monoclinic Gd2WO6: theory against experiment

Formation energy: experiment: -2824 kJ/mol, or -3.252 eV/atom (formation enthalpy) | calculated: DFT (r2SCAN) -3.245 eV/atom